formula	system	theory	remark	base-10 logarithm of the sodium tracer diffusivity D* (or its upper bound) at 600 K and 2% vacancies on the Na sublattice, by MD using a universal MLIP [cm²/s]	base-10 logarithm of the sodium ion conductivity (or its upper limit) at 600 K with 2% vacancies on the sodium sublattice from molecular dynamics using a universal machine-learning potential [S/cm]
monoclinic sodium aluminum fluoride	element: Na, temperature: 600, vacancies: 2	PET-MAD, by classical dynamics	an upper limit	-7.05	-2.07